r2SCAN+rVV10 run on InGeSe [R-3m] finished: volume per atom = 27.3 A^3/atom